DFT results

formula  space group  functional  Im(ñ) of the film at 248 nm  248 nm refractive index (RI) of the film
BaBi3O4SeI  P4/nmm, No. 129  r2SCAN with the gap of HSE06, with independent particles  1.77  2.87
ZnTe  F-43m  r2SCAN with the gap of HSE06, with independent particles  1.87  3.95
Al3Te5  Pnnm, No. 58  r2SCAN with the gap of HSE06, with independent particles  2.05  2.98
LiBa2GaP2H2  P-4m2, No. 115  r2SCAN with the gap of HSE06, with independent particles  1.95  2.46
LiZr3TaN6  C2, No. 5  r2SCAN with the gap of HSE06, with independent particles  1.64  2.76
Cu2AlTe2I  I-4m2  r2SCAN with the gap of HSE06, with independent particles  1.77  2.96
Pb3Re3O11  Pn-3, No. 201  r2SCAN, with independent particles  0.89  2.12
CuPtO3  C2/m, No. 12  r2SCAN+U with the gap of HSE06, with independent particles  1.23  2.96
La3NiSe4  I-42d  r2SCAN, with independent particles  1.74  2.73
BaTa3Nb5O14  Pmc21, No. 26  r2SCAN with the gap of HSE06, with independent particles  0.66  2.70
Cu8Co7AlO16  R-3m, No. 166  r2SCAN+U with the gap of HSE06, with independent particles  1.74  2.84
CrFeB8  P21212  r2SCAN, with independent particles  2.18  2.66
Ti2GeO6  P42/mnm  r2SCAN+U with the gap of HSE06, with independent particles  1.11  3.14
Pm3Zn2  P4/mmm, No. 123  r2SCAN, with independent particles  2.17  1.15
Sc2NbC2N  P-3m1, No. 164  r2SCAN, with independent particles  2.02  2.84
NbV3O10  P4/n  r2SCAN+U with the gap of HSE06, with independent particles  1.30  2.85
Ga4OSe5  P1, No. 1  r2SCAN with the gap of HSE06, with independent particles  1.24  2.89
AgCuSnTe3  P21/m, No. 11  r2SCAN+rVV10, with independent particles  2.01  1.44
Sc6HfTa2C6N3  P-31m, No. 162  r2SCAN, with independent particles  1.62  2.72
Ti3Ta4W12Ru4Os4Sn3  Cmmm, No. 65  r2SCAN, with independent particles  2.92  2.74
Mg2SnTe4  I-4  r2SCAN+rVV10 with the gap of HSE06, with independent particles  1.78  2.83
W2MoB3  Cmcm, No. 63  r2SCAN+D4, with independent particles  2.25  3.03
Hg2MnTe3  Imm2, No. 44  r2SCAN with the gap of HSE06, with independent particles  1.27  2.18